Computed values

Co4Rh [I4/m] | LAK | magnetization M: 1.73 μ_B/atom
L21 TiFe2Ga | PBEsol | magnetization M: 0.22 μ_B/atom